Computed values

Within RPBE on r2SCAN geometries, vacancy-assisted Cu migration in pentatitanium trisilicide (Ti5Si3) in P63/mcm (substitutional on the Ti site, paired with V_Ti) (remark: not checked against measurements) is found to have an Eb(solute–vacancy), with Eb > 0 for attraction of 0.11 eV.

Within optB86b-vdW on r2SCAN geometries, vacancy-assisted Sn migration in ruthenium aluminide (RuAl) in Pm-3m (substitutional on the Al site, paired with V_Al) (remark: not checked against measurements; a structure wasn't relaxed in its final electronic state; the vacancy wasn't relaxed in its final electronic state) is found to have an Eb(solute–vacancy), with Eb > 0 for attraction of 0.33 eV.